strontium manganese copper phosphide (SrMnCuP2) (space group I-4m2); hybrid DFT (HSE06) (remark: not the ground state); density of states within about 0.2 eV of the Fermi energy: 0.193 states/eV per atom; spin polarization near EF: 99.97 %; maximum local spin moment: 4.073 μ_B
barium strontium niobium oxide (Ba3SrNb2O9) (space group P-3m1), uniaxial [11-20] strain of +3%; evGW0@r2SCAN; calculated energy band gap: 4.73 eV